First-principles data

Compound, System, Theory, Remark, Change in adsorption energy from the clean surface (positive if weaker) [eV]
CH3OH on the hfac-covered Ru(0001) surface (1.3 hfac nm⁻²), "1.59 nm² cell, hfac: hexafluoroacetylacetonate", optB88-vdW//rev-vdW-DF2, the same calculation in rev-vdW-DF2 missed its lab check on clean surfaces; the clean surface's cell may differ in width, -0.46
Mo(C6H6)(CO)3 adsorbed on O-precovered Mo(110) with 9.1 O atoms per nm², cell cross-section 1.75 nm^2, RPBE//rev-vdW-DF2, the same calculation in rev-vdW-DF2 missed its lab check on clean surfaces; it may split as it lands, 1.03